Calculated properties

## cubic Cs4In3PuBr12 (Im-3m, No. 229)
r2SCAN+rVV10 results
mean atomic volume: 38.0 Å^3/atom

## Pu7AsCl12 (R-3)
r2SCAN+U results
Pu-6d N(EF) per eV per Pu atom: 0.074
Pu-5f N(EF) per eV per Pu atom: 0.92
As-4s N(EF) per eV per As atom: 0.001
As-4p N(EF) per eV per As atom: 0.071
Cl-3p N(EF) per eV per Cl atom: 0.016

## tetragonal Li2TlCoO4 (I-42m, No. 121)
r2SCAN+U results
net spin moment: 0.50 μ_B/atom

## rhombohedral BaPd2Pt (R-3m, No. 166)
r²SCAN results
bulk modulus B0: 103 GPa

## monoclinic Y6Bi2Sb3Te (C2/m, No. 12)
r2SCAN+rVV10 results
stiffness coefficient c46: -9.1 GPa

## tetragonal BaCuCm2O5 (P4/mbm, No. 127)
r²SCAN results
shortest Cu–O bond length: 1.93 Å
Cm–O nearest-neighbor distance: 2.31 Å
shortest Ba–O bond length: 2.91 Å

## tetragonal CuCoAlO4 (P4_122, No. 91)
r2SCAN+U shifted to the HSE06 gap results
calculated absorption edge offset above Eg: 0.14 eV
E_onset (direct absorption, α = 10/μm): 2.21 eV
α_dir(589 nm): 6.9 per μm
limiting efficiency of a 0.5-micrometre-thick solar cell based on the direct absorption spectrum: 23.3 %

## Ba2HIO6 (Cm)
r2SCAN + spin-orbit coupling results
bandgap (r2SCAN, SOC included): 3.07 eV

## hexagonal Ta4GeB2As (P-6m2, No. 187)
r²SCAN results
modulus of rigidity (G): 109 GPa
E: 278 GPa
Poisson's coefficient ν: 0.28
calculated density: 12.6 g/cm^3
K: 207 GPa
universal anisotropic index: 1.2

## Zr6PtZn5 (Immm)
r²SCAN results
net spin moment: 0.05 μ_B/atom

## monoclinic TlPuBr4 (C2/m, No. 12)
HSE06 results
calculated band gap: 2.91 eV

## Zr2Cu2Au (P4/mbm)
r²SCAN results
mean atomic volume: 17.1 Å^3/atom

## CaB2S4 (Cc)
r²SCAN results
E_f: -1.01 eV/atom

## ZrTa2B6 (P6/mmm)
r²SCAN results
absorptive part of the interband relative permittivity at 3 eV: 8.0
absorptive part of the interband relative permittivity at 5 eV: 9.9

## tetragonal Ni2Cu (I4/mmm, No. 139)
r²SCAN results
ε1 at 633 nm: -14
imaginary permittivity ε″ at 633 nm: 19

## triclinic MgTaV2O6 (P1, No. 1)
r2SCAN+U results
valence-band hole effective mass at an angle of 3° to c: 4.3 m0
hole effective mass at 7° from the normal to the bc plane: 26 m0